Computed values

The reaction O-AlEt2* + OH → O-AlEt(CH2CH2)* + H2O (hydrogen abstraction by a radical; following O-H* + AlEt3 → O-AlEt2* + C2H6; the grafted Al is bonded to one O and one OH of the surface) on α-cristobalite SiO2(101) slab with 4.9 single Si–OH groups per square nanometer of surface (1.63 nm² supercell) was studied in HSE06-D3(BJ)//r2SCAN+rVV10 (remark: not checked against measurements; no saddle was found), where its effective activation barrier E_eff (maximum height of any state above any preceding state, desorption included) equals 0.44 eV.